Compound; System; Method; Shortest adsorbate–surface N–Cu distance [angstrom]
NO adsorbed on bare Cu(111); coverage 1.14 per nm², intact; RPBE; 2.02